Simulation summary

r2SCAN on r2SCAN+rVV10 geometries run on slab model of the monoclinic Hf0.5Zr0.5O2 (-111) surface (P21/c, free-standing, 6 cation layers), Hf and Zr in alternate planes, bare, doped with 1 Y for Hf and 1 interstitial H per 44 Å² cell, dopants in the outermost cation layer (remark: the same calculation in r2SCAN+rVV10 missed its lab check) finished: energy change on moving Y from the middle of the film to this layer (negative if favorable) = -1.727 eV per Y